## V_As near the Al₂O₃/GaAs(001) interface (Ga-terminated GaAs), 1.7 Å into the GaAs from interface 1, the upper cation-terminated (001) face of GaAs against Al2O3
TASK results
remark: one site in one model; one charge is only metastable; includes a wider rearrangement of the stack; the same calculation in HSE06 missed its lab check
E(+3/+2) − EV, with EV of GaAs: -0.12 eV
E(+3/+1) − EV, with EV of GaAs: -0.28 eV
E(+2/+1) − EV, with EV of GaAs: -0.44 eV